According to PET-OMat-S (machine-learned potential), In2AlAsSb2 (No. 156) ((0001)-plane biaxial strain: -1%) has a ΔE vs. the undeformed cell of 1.786 meV atom⁻¹ and an average in-plane normal stress (+ tensile, − compressive) of -0.900 GPa.
According to MACE-MPA-0 (machine-learned potential), CaBi2HfO6 (No. 146) ((0001)-plane biaxial strain: -2.4%) has a ΔE vs. the undeformed cell of 12.81 meV atom⁻¹ and an average in-plane normal stress (+ tensile, − compressive) of -5.637 GPa.
According to PET-MAD-S 1.6 (machine-learned potential), Ba2Zn4Bi3P (C222) (+3% biaxial strain in the (001) plane) (remark: doubtful: it relaxed to a cell whose proportions differ from the given one's by over 8%) has a ΔE vs. the undeformed cell of 6.227 meV atom⁻¹ and an average in-plane normal stress (+ tensile, − compressive) of 0.854 GPa.
According to PBEsol+SOC, CuIn2AsSe2 (No. 119) (under biaxial strain of +3% in the (001) plane, other dimensions fixed) has a ΔE vs. the undeformed cell of 17.39 meV atom⁻¹ and an average in-plane normal stress (+ tensile, − compressive) of 3.420 GPa.
According to DFT-PBEsol, 3C-AlN (under uniaxial strain of -0.75% in the [111] direction) has a ΔE vs. the undeformed cell of 0.802 meV atom⁻¹ and a tension-positive uniaxial stress of -3.139 GPa.
According to r²SCAN+D3(BJ), ZrSHCl (No. 160) (under uniaxial strain of -1.2% in the [1-100] direction) has a ΔE vs. the undeformed cell of 1.295 meV atom⁻¹ and a tension-positive uniaxial stress of -2.058 GPa.
At the PBEsol+D3 level, cubic CsCdCl3 (Pm-3m) (+1.5% biaxial strain in the (001) plane) shows a ΔE vs. the undeformed cell of 2.396 meV atom⁻¹ and an average in-plane normal stress (+ tensile, − compressive) of 1.068 GPa.
At the PET-OMAD-S (machine-learned potential) level, Ga2AlP2As (No. 8) (under uniaxial strain of +0.8% in the [100] direction) shows a ΔE vs. the undeformed cell of 0.450 meV atom⁻¹ and a tension-positive uniaxial stress of 0.872 GPa.
At the DFT-PBEsol level, SrTiSi2O7 (No. 63) (uniaxially strained by +1.5% along [001], zero transverse strain) shows a ΔE vs. the undeformed cell of 2.337 meV atom⁻¹ and a tension-positive uniaxial stress of 3.985 GPa.
At the PET-OMat-S (machine-learned potential) level, MgZnSe2 (No. 160) ((0001)-plane biaxial strain: -1.5%) shows a ΔE vs. the undeformed cell of 3.517 meV atom⁻¹ and an average in-plane normal stress (+ tensile, − compressive) of -1.511 GPa.
According to SG4, SrSi2-type BaSi2 ((111)-plane biaxial strain: -2%) has a ΔE vs. the undeformed cell of 8.947 meV atom⁻¹ and an average in-plane normal stress (+ tensile, − compressive) of -2.989 GPa.
According to DFT-PBEsol, Cs3PS3 (No. 160) (under uniaxial strain of -1.5% in the [1-100] direction) has a ΔE vs. the undeformed cell of 0.358 meV atom⁻¹ and a tension-positive uniaxial stress of -0.237 GPa.
At the MS-B86bl level, Ba2In2O5 (No. 46) ((001)-plane biaxial strain: -1%) shows a ΔE vs. the undeformed cell of 2.176 meV atom⁻¹ and an average in-plane normal stress (+ tensile, − compressive) of -1.731 GPa.
At the optPBE-vdW level, HfZrSi2O8 (No. 82) ((001)-plane biaxial strain: -1.2%) shows a ΔE vs. the undeformed cell of 4.611 meV atom⁻¹ and an average in-plane normal stress (+ tensile, − compressive) of -5.937 GPa.
According to DFT-PBEsol, SnGe2Si5 (No. 25) (under biaxial strain of -3.6% in the (100) plane, other dimensions fixed) has a ΔE vs. the undeformed cell of 37.01 meV atom⁻¹ and an average in-plane normal stress (+ tensile, − compressive) of -7.657 GPa.
According to DFT-r2SCAN, Zn3CdO2S2 (No. 5) ((001)-plane biaxial strain: +1%) has a ΔE vs. the undeformed cell of 1.136 meV atom⁻¹ and an average in-plane normal stress (+ tensile, − compressive) of 1.113 GPa.
At the DFT-PBEsol level, ZnGeN2 (No. 166) ((10-10)-plane biaxial strain: -1%) shows a ΔE vs. the undeformed cell of 3.243 meV atom⁻¹ and an average in-plane normal stress (+ tensile, − compressive) of -4.822 GPa.
At the DFT-PBEsol level, GaAlB2N4 (No. 6) ((010)-plane biaxial strain: +3%) shows a ΔE vs. the undeformed cell of 29.51 meV atom⁻¹ and an average in-plane normal stress (+ tensile, − compressive) of 18.49 GPa.
According to rSCAN, rock-salt GaN (No. 225) (under uniaxial strain of -2% in the [001] direction) has a ΔE vs. the undeformed cell of 4.284 meV atom⁻¹ and a tension-positive uniaxial stress of -7.380 GPa.
At the MACE-MPA-0+D3(BJ) (machine-learned potential) level, Sc3AsS2Se4 (No. 8) (uniaxially strained by +2.25% along [010], zero transverse strain) shows a ΔE vs. the undeformed cell of 3.644 meV atom⁻¹ and a tension-positive uniaxial stress of 2.325 GPa.
According to r²SCAN+D3(BJ), CaAg2GeS4 (No. 23) (uniaxially strained by +1.5% along [100], zero transverse strain) has a ΔE vs. the undeformed cell of 1.553 meV atom⁻¹ and a tension-positive uniaxial stress of 1.536 GPa.
According to DFT-PBEsol, Ca3MgO4 (No. 65) (under uniaxial strain of -0.8% in the [001] direction) has a ΔE vs. the undeformed cell of 0.490 meV atom⁻¹ and a tension-positive uniaxial stress of -1.571 GPa.
According to EAM (force field), Ti2WNi (No. 225) (under uniaxial strain of +1% in the [001] direction) has a ΔE vs. the undeformed cell of 0.263 meV atom⁻¹ and a tension-positive uniaxial stress of 0.530 GPa.
At the DFT-r2SCAN level, SrCa2F6 (P-31m) (+1.6% biaxial strain in the (0001) plane, other dimensions held) shows a ΔE vs. the undeformed cell of 4.114 meV atom⁻¹ and an average in-plane normal stress (+ tensile, − compressive) of 2.373 GPa.
According to DFT-HSE06, In7As2Sb5 (R3m) (-0.75% uniaxial strain along [11-20]) has a ΔE vs. the undeformed cell of 0.426 meV atom⁻¹ and a tension-positive uniaxial stress of -0.551 GPa.
According to MACE-MPA-0 (machine-learned potential), Sr2Bi2O7 (No. 74) ((010)-plane biaxial strain: +1%) has a ΔE vs. the undeformed cell of 1.586 meV atom⁻¹ and an average in-plane normal stress (+ tensile, − compressive) of 1.585 GPa.
According to PET-MAD-S 1.6 (machine-learned potential), Zn2Si (No. 225) ((001)-plane biaxial strain: +1%) has a ΔE vs. the undeformed cell of 0.752 meV atom⁻¹ and an average in-plane normal stress (+ tensile, − compressive) of 0.758 GPa.
At the r²SCAN+D3(BJ)-ATM level, Hg3In3As2PSe3 (No. 8) ((010)-plane biaxial strain: +1.5%) shows a ΔE vs. the undeformed cell of 3.715 meV atom⁻¹ and an average in-plane normal stress (+ tensile, − compressive) of 1.427 GPa.
At the MACE-MPA-0 (machine-learned potential) level, InB3Sb2As2 (No. 38) ((001)-plane biaxial strain: -1.5%) shows a ΔE vs. the undeformed cell of 2.384 meV atom⁻¹ and an average in-plane normal stress (+ tensile, − compressive) of -1.332 GPa.
According to DFT-PBEsol, Li4AgCl5 (No. 160) (under uniaxial strain of -1% in the [1-100] direction) has a ΔE vs. the undeformed cell of 0.113 meV atom⁻¹ and a tension-positive uniaxial stress of -0.168 GPa.
According to DFT (LDA), Bi2ScAlO6 (No. 146) ((0001)-plane biaxial strain: +1.5%) has a ΔE vs. the undeformed cell of 5.508 meV atom⁻¹ and an average in-plane normal stress (+ tensile, − compressive) of 5.163 GPa.
According to rVV10, CaAgSeCl (R-3m) (+3% biaxial strain in the (0001) plane) has a ΔE vs. the undeformed cell of 5.671 meV atom⁻¹ and an average in-plane normal stress (+ tensile, − compressive) of 1.179 GPa.